Calculated properties

Within DFT (LDA), monoclinic Si3CO8 (C2) is found to have a V/N of 11.1 Å^3/atom.